Antimony substituting for germanium (SbGe) in natisite-type TiNa2GeO5 (sublattice concentration 1/4) was studied in optB86b-vdW, where its total spin moment per cell equals 0.999 μ_B and its largest local magnetic moment (spin contribution) equals 0.175 μ_B.

Sulfur substituting for iodine (SI) in ordered Rb0.5K0.5Br0.5I0.5 [#123] (sublattice concentration 1/8) was studied in GGA-PBEsol, where its total spin moment per cell equals 0.996 μ_B and its largest local magnetic moment (spin contribution) equals 0.491 μ_B.